Task: estimate the r²SCAN+U result for Y3MoO7 in C2221.
Answer: other spins edge below the valence band top 1.14 eV and other spins edge above the conduction band bottom 0.53 eV

Task: estimate the r²SCAN+U+rVV10 result for RbTlNiBr6 in P312.
Answer: other spins edge below the valence band top 0.13 eV and other spins edge above the conduction band bottom 0.04 eV

Q: What does r²SCAN+U give for orthorhombic BaMoOF₄ in Pbcm?
A: The other spins edge below the valence band top is 2.71 eV and the other spins edge above the conduction band bottom is 1.28 eV.

Q: What does r²SCAN+U give for triclinic PuTiF₆ in P1̄?
A: The other spins edge below the valence band top is 4.61 eV and the other spins edge above the conduction band bottom is 0.98 eV.

Q: What does DFT-r2SCAN give for monoclinic SnNbF₆ in C2/m?
A: The other spins edge below the valence band top is 2.82 eV and the other spins edge above the conduction band bottom is 0.41 eV.

Q: What does r²SCAN+rVV10 give for triclinic C₁₀H₁₂CdCl₂CuN₄O₇ in P1̄?
A: The other spins edge below the valence band top is 0.17 eV and the other spins edge above the conduction band bottom is 0.24 eV.

Task: estimate the r²SCAN+U result for monoclinic Be₂FeF₆ in C2/c.
Answer: other spins edge below the valence band top 1.95 eV and other spins edge above the conduction band bottom 0.73 eV

Q: What does r²SCAN+U give for monoclinic Fr₃CeF₆ in C2/m?
A: The other spins edge below the valence band top is 4.44 eV and the other spins edge above the conduction band bottom is 0.02 eV.

Task: estimate the DFT-r2SCAN result for orthorhombic CdAmTiSbO₇ in Imma.
Answer: other spins edge below the valence band top 2.59 eV and other spins edge above the conduction band bottom 0.27 eV

Q: What does DFT-r2SCAN give for orthorhombic Rb₂GdF₅ in Pnma?
A: The other spins edge below the valence band top is 0.40 eV and the other spins edge above the conduction band bottom is 0.76 eV.

Task: estimate the r²SCAN+U+rVV10 result for triclinic NaCu₂ZrCl₈ in P1̄.
Answer: other spins edge below the valence band top 0.73 eV and other spins edge above the conduction band bottom 2.24 eV

Task: estimate the r²SCAN+rVV10 result for triclinic C₉H₁₆ClCuNO₈ in P1̄.
Answer: other spins edge below the valence band top 0.17 eV and other spins edge above the conduction band bottom 0.74 eV

Q: What does r²SCAN+U give for monoclinic Fe₂(PO₄)Cl in C2/c?
A: The other spins edge below the valence band top is 0.08 eV and the other spins edge above the conduction band bottom is 0.08 eV.

Q: What does r²SCAN+U give for monoclinic CoP₂O₆ in C2/c?
A: The other spins edge below the valence band top is 0.03 eV and the other spins edge above the conduction band bottom is 0.11 eV.

Q: What does r²SCAN+U give for monoclinic CaMnF₄ in C2/c?
A: The other spins edge below the valence band top is 2.66 eV and the other spins edge above the conduction band bottom is 0.70 eV.

Task: estimate the r²SCAN+U result for VO2 in Pbca.
Answer: other spins edge below the valence band top 1.74 eV and other spins edge above the conduction band bottom 0.96 eV

Task: estimate the r²SCAN+U result for monoclinic Cs₂Zn₃PuF₁₂ in C2/m.
Answer: other spins edge below the valence band top 0.00 eV and other spins edge above the conduction band bottom 0.98 eV

Q: What does r²SCAN+U+rVV10 give for monoclinic NH₄Fe(HCO₂)Cl₂ in C2/c?
A: The other spins edge below the valence band top is 0.50 eV and the other spins edge above the conduction band bottom is 0.70 eV.

Q: What does DFT-r2SCAN give for monoclinic La₃Ga₅NbO₁₄ in C2?
A: The other spins edge below the valence band top is 3.55 eV and the other spins edge above the conduction band bottom is 0.13 eV.

Task: estimate the r²SCAN+U result for K3Mg2PuCl9 in P-3m1.
Answer: other spins edge below the valence band top 4.72 eV and other spins edge above the conduction band bottom 0.20 eV

Q: What does r²SCAN+rVV10 give for triclinic LiTl₂GdCl₆ in P1̄?
A: The other spins edge below the valence band top is 0.01 eV and the other spins edge above the conduction band bottom is 0.41 eV.

Task: estimate the r²SCAN+rVV10 result for triclinic Dy₇C₂OI₁₂ in P1̄.
Answer: other spins edge below the valence band top 1.27 eV and other spins edge above the conduction band bottom 0.50 eV

Task: estimate the r²SCAN+rVV10 result for C8H10N4NiO6S2 in P-1.
Answer: other spins edge below the valence band top 0.06 eV and other spins edge above the conduction band bottom 0.79 eV

Q: What does r²SCAN+rVV10 give for monoclinic (NH₄)₂CdNi(SCN)₆ in P2₁/c?
A: The other spins edge below the valence band top is 0.13 eV and the other spins edge above the conduction band bottom is 0.37 eV.